Simulation summary

rhombohedral Ga2Al2BP5 (space group R3m), -3% [11-20] uniaxial strain
functional: DFT (PBE)
unit-cell edge length a: 3.764 Å
c-axis lattice parameter: 46.76 Å
density: 3.182 g cm⁻³
average nearest-neighbor distance: 2.240 Å
shortest P–neighbor distance in the first coordination shell: 1.976 Å
largest P–ligand distance in the first coordination shell: 2.374 Å

hexagonal zinc(II) sulfide
functional: HSE06@PBE
calculated bandgap energy: 3.5 eV
experiment: band gap = 3.91 eV (2H, 2 K, gap at Gamma)